Simulation summary

The (11-20) surface of In2S3 [R-3c] (6.6 Å film) was studied in PBEsol+D3(BJ), where its E_surf equals 0.80 J/m2.
CoCuLuP2 [I-4m2, no. 119] was studied in DFT (r2SCAN), where its formation energy per atom equals -0.78 eV atom⁻¹.
Within DFT (r2SCAN), a sheet of ZrV2Te6 [C2/m] (1 layer) is found to have a workfunction of 5.25 eV.
Within optB88-vdW, a neutral Y-on-Pb antisite defect (YPb) in NiPb3Y5 [P63/mcm, no. 193] (36 atoms per supercell, pure elements as reference) (remark: doubtful: it includes the strain energy of another functional's geometry) is found to have a formation energy E_f of 2.32 eV.
Within hybrid DFT (HSE06), IrLa3O7 [Cmcm, no. 63] (remark: doubtful: it includes the strain energy of another functional's geometry) is found to have a formation energy per atom of -2.69 eV atom⁻¹.
Within hybrid DFT (HSE06), the (110) surface of Mg2CdN2 [I4/mmm] (8.8 Å film) (remark: doubtful: it includes the strain energy of another functional's geometry) is found to have an E_surf of 0.52 J/m2.
Bi incorporated on the Pb sublattice (BiPb) in B2O6PbZr [R-3, no. 148] (1 of 7 replaced) was studied in r2SCAN+rVV10, where its total spin magnetic moment of the cell equals 1 Bohr magnetons and its maximum local spin moment equals 0.340 Bohr magnetons.
Ge incorporated on the As sublattice (GeAs) (site 2 of 2) in As2Ga3Sb [P31m, no. 157] (1 of 12 replaced) was studied in SCAN+rVV10 (remark: doubtful: it includes the strain energy of another functional's geometry), where its energy of substitution equals 0.88 eV.
A substitutional Au impurity (AuSb) in rhombohedral elemental antimony [R-3m, no. 166] (1 of 32 replaced) was studied in DFT-PBEsol, where its energy of substitution equals 0.44 eV.
Within DFT (LDA), a (010)-oriented slab of AsAuTe (thickness: approx. 8 Å, indexing: ordered cell, substitution: Sb for outermost As) is found to have a computed electronic band gap of 0.00 eV.
Within HSEsol, the (10-10) facet of Ni2Si6Ti [P-3m1, no. 164] (9.6 Å thick film) is found to have a computed electronic band gap of 0.00 eV.
Within hybrid DFT (HSE06), vanadium incorporated on the Ti sublattice in dititanium carbide (Ti2C) [I41/amd, no. 141] (1 of 16 replaced) is found to have an energy of substitution of 0.46 eV.
Within DFT-PBEsol, Ba2CoN2 [C2/m, no. 12] is found to have an incompressibility of 44 GPa.
GeSc2Te4 [I-4] was studied in MS1, where its V/N equals 38.2 A^3/atom.
Within hybrid DFT (HSE06), the (1 1 0) facet of BaKSb [F-43m, no. 216] (14.4 Å thick film) is found to have a computed electronic band gap of 1.26 eV.
AsAuZr4 [P4/mcc, no. 124] was studied in hybrid DFT (HSE06) (remark: doubtful: it includes the strain energy of another functional's geometry), where its formation energy per atom equals -0.69 eV atom⁻¹.
Within hybrid DFT (HSE06), the (001) surface of NiBi2 [Pa-3] (9.7 Å film) is found to have a workfunction of 3.99 eV.
The (0 1 0) facet of Cu5Pd4 [Immm, no. 71] (8.0 Å thick film) was studied in DFT-PBEsol, where its E_surf equals 2.05 J/m2.
The (0 1 0) facet of Ge3Sn [Imm2, no. 44] (H-passivated thin film, t = 13.7 Å) was studied in hybrid DFT (HSE06) (remark: doubtful: it includes the strain energy of another functional's geometry), where its surface energy referenced to the bulk and molecular H2 equals 0.263 J/m2.
Within DFT-PBEsol, a (010)-oriented slab of FeLiO6Pb2 (thickness: approx. 8 Å, indexing: ordered cell, substitution: Sn for outermost Pb) is found to have a maximum local spin moment of 3.692 Bohr magnetons.
TiW2Al9 [Fmmm] was studied in PBEsol+DMFT, where its largest lasting magnetic moment of any d shell in the paramagnetic regime equals 0.000 Bohr magnetons, its largest instantaneous d-shell magnetic moment equals 1.621 Bohr magnetons and its quasi-particle mass in units of the bare band mass equals 1.018.
Within PET-MAD-S 1.6 (machine-learned potential), the (1 0 0) facet of Ge2PdRuSr [I-4m2, no. 119] (6.3 Å thick film) is found to have an E_surf of 1.32 J/m2.
The (11-20) facet of AlBaIrO6 [P312, no. 149] (7.6 Å thick film) was studied in HSEsol (remark: doubtful: it includes the strain energy of another functional's geometry), where its E_surf equals 0.71 J/m2.
Within DFT-PBEsol, the (1 1 0) facet of AuNiPd2 [P4/mmm, no. 123] (3.9 Å thick film) is found to have an E_surf of 1.81 J/m2.